Computed values

Compound; System; Method; Shortest bond from adsorbate Ga to surface F [Å]; Largest change in Ga-C bond length on adsorption [Å]
GaMe3 adsorbed on AlN(10-10), with one F on each top Al and one H on each top N; not dissociated, surface concentration 1.08E14 cm-2; r²SCAN+rVV10; 2.36; 0.014